Computed values

- NiAu2Zn2 in C2/m, (001) surface, 10.6 Å film: vdW-DF2 (remark: doubtful: it includes the strain energy of another functional's geometry) surface energy 0.2 J/m2
- orthorhombic Y2AuZn7 in C222, No. 21, Al substituting for Zn (site 2 of 5), 1 in 21: PBEsol ΔE_sub -0.4 eV
- Ta2Mo3S10, neutral antisite S on the Mo sublattice (site 3 of 3) in a sheet, 30-atom cell, from the pure elements: PBEsol (remark: doubtful: it relaxed to a cell whose proportions differ from the given one's by over 8%) formation energy E_f 5.1 eV
- DyNiSb2 in P4/nmm: HISS density of states within about 0.2 eV of the Fermi energy 0.392 states/eV per atom, spin polarization ratio near the Fermi energy -6.91 %, largest local magnetic moment (spin contribution) 5.053 μ_B
- orthorhombic palladium(III) oxide in Cmmm, No. 65: r2SCAN density of states within about 0.4 eV of the Fermi energy 0.334 states/eV per atom
- cubic CaMnF6 in Fm-3m, No. 225, Na substituting for Ca, 1 in 4: r2SCAN unit-cell parameter a 8.092 Å, ⟨d⟩ from the doped site to its 6 NNs 2.272 Å, change in cell volume per atom -0.565 %
- orthorhombic Ti4Ag3Au3 in Cmmm, No. 65: MACE-MPA-0 (machine-learned potential) formation energy from the elements -0.2 eV/atom
- TaNbS4 in Pm: PET-OMat-S (machine-learned potential) (remark: doubtful: it includes the strain energy of another functional's geometry) E_mix (ref. TaS2 and NbS2, both R3m) -1.835 meV per atom
- rhombohedral SrNiAl2 in R-3m, No. 166, (11-20) slab, 10.4 Å film: HSE06 (remark: doubtful: it includes the strain energy of another functional's geometry) surface energy 1.1 J/m2
- Y2ScTi3Pt3 in Amm2: r2SCAN theoretical E_gap 0.0 eV
- trigonal Pd2Ni2AgIn5 in P3m1, No. 156, (11-20) slab, 6.6 Å film: HSE06 theoretical E_gap 0.0 eV
- Cr2Ga2Se3S3 in Cm: r2SCAN+rVV10 ρ 4.606 g/cm3, ⟨d_NN⟩ 2.352 Å, unit-cell parameter a 18.70 Å, b lattice parameter 3.675 Å, c-axis length 6.050 Å, cell angle beta (conventional cell) 90.93 deg